chalcopyrite CuAlS2(1 0 1) (No. 122) was studied in r²SCAN+rVV10, where its surface energy equals 0.78 J m-2.

L12 Pt3In(1 1 1) (No. 221) was studied in r²SCAN, where its surface energy equals 1.42 J m-2.

K2CuAsSe4(0 1 3) (No. 70) was studied in r²SCAN, where its surface energy equals 0.21 J m-2.

Within r²SCAN, Ba8La15WO32(10-11) (No. 166) is found to have a surface energy of 0.67 J m-2.

Ca3Pd2(0001) (No. 148) was studied in r²SCAN+rVV10, where its surface energy equals 0.83 J m-2.

The (112) surface of C2ONSF (Pca21) was studied in r²SCAN+rVV10, where its surface energy equals 0.12 J m-2.

Zr2V3Si4(1 0 2) (No. 14) was studied in r²SCAN, where its surface energy equals 2.37 J m-2.

Within r²SCAN+rVV10, CrP2O7(0 0 1) (No. 4) is found to have a surface energy of 0.86 J m-2.

FeCo4Al3(1 0 4) (No. 123) was studied in RPBE, where its surface energy equals 2.00 J m-2.

La3RhO6(21-31) (No. 148) was studied in r²SCAN (remark: may be polar), where its surface energy equals 1.01 J m-2.

Within r²SCAN, Ti6Ni16Si7(1 1 1) (No. 225) (without spin polarization) is found to have a surface energy of 2.49 J m-2.

RaTi2O5(0 0 1) (No. 62) was studied in r²SCAN, where its surface energy equals 0.74 J m-2.

TaAu(1 1 0) (No. 123) was studied in r²SCAN, where its surface energy equals 2.06 J m-2.

PrPd2Si2(1 1 2) (No. 139) was studied in r²SCAN, where its surface energy equals 1.36 J m-2.

The (031) surface of Ni3B (Pnma) (no spin) was studied in LDA, where its surface energy equals 2.83 J m-2.

Within r²SCAN, the (11-20) surface of K3MnCrO8 (R3m) (no spin) is found to have a surface energy of 0.31 J m-2.

Within r²SCAN+rVV10, PbTi3O7(0 1 0) (No. 11) is found to have a surface energy of 0.97 J m-2.

Within r²SCAN+U, NiSiO3(1 1 0) (No. 15) is found to have a surface energy of 1.07 J m-2.

Within r²SCAN, ZrSi2-type LuGe2(1 3 0) is found to have a surface energy of 1.06 J m-2.

Within r²SCAN, the (110) surface of chalcopyrite BeSiN2 (I-42d) is found to have a surface energy of 2.72 J m-2.

Within r²SCAN, Sr2La2O5(1 3 1) (No. 63) is found to have a surface energy of 0.79 J m-2.

Within r²SCAN, CoAl4(0 1 0) (No. 74) (without spin polarization) is found to have a surface energy of 1.46 J m-2.

Y6GaS4(0 2 3) (No. 63) was studied in GGA-PBEsol, where its surface energy equals 1.10 J m-2.

Within r²SCAN+U, LaY15Mo16O48(1 0 0) (No. 8) is found to have a surface energy of 1.66 J m-2.